Formula	Symmetry	Functional	Mean electron mass [m_e]
ordered Cd0.8Zn0.2Te	R3m, No. 160	r²SCAN+rVV10, without spin-orbit coupling, over all directions	0.11
Ca2Ni3O8	C2/m, No. 12	r²SCAN+U+rVV10, without spin-orbit coupling, over all directions	1.95
InAsO3	R3m	r²SCAN, without spin-orbit coupling, over all directions	0.50
CuMnGaS3	Cm, No. 8	r²SCAN+rVV10	0.38
ZnHfN2	P3m1, No. 156	HSE06 with spin-orbit coupling where it matters, over all directions	0.85
strontium selenite	P2_1/m, No. 11	HSE06 with spin-orbit coupling where it matters, over all directions	1.73
strontium hafnium oxide	Pnma, No. 62	HSE06 with spin-orbit coupling where it matters, over all directions	0.69
Zn2GeO4	R-3	HSE06 with spin-orbit coupling where it matters, over all directions	0.33